Simulation summary

## IrNb₁₄Ta (Cmmm, #65)
r2SCAN results
bulk modulus: 187 GPa

## ErIn₂Ni₉ (P4/mbm, #127)
r2SCAN results
bulk modulus: 159 GPa